DFT results

KRhF6 [R-3m]
functional: TASK
magnetic moment: 0.25 μ_B/atom

AlScTiZr [P4/nmm]
functional: r2SCAN+SOC
density of electronic states g(E) within roughly 0.2 eV on either side of the Fermi level: 0.863 states/eV per atom